With DFT (r2SCAN), we obtain for an In atom (with a share of the trapped electrons; neighbours O at 2.13, 2.21, 2.25, 2.55 and 2.56 Å; nearest metal Ga at 2.62 Å; 2.05 Å from the defect) at an O vacancy holding one H (charge -1; as H on metal; the missing O was bonded to 1 In, 1 Ga and 2 Zn; nearest metals Zn at 1.8 Å, In at 2.0 Å, Ga at 2.2 Å, Zn at 2.3 Å and In at 3.4 Å) in amorphous InGaZnO4 generated with a cooling rate of 270 K/ps (remark: not checked against measurements; a learned potential made the glass; it may ionize in a larger cell; metals trap two of the electrons, and in HSE06 such forms are almost never as stable as charge +1; includes a lasting rearrangement of the glass; without the cell's charged background, about 0.2 eV higher per unit of positive charge; with the core hole its sign may differ) an initial-state contribution to the In 1s binding energy shift from the average over In atoms in the defect-free film of -0.17 eV and a defect-induced initial-state shift in the In 1s binding energy of the same atom of -0.04 eV.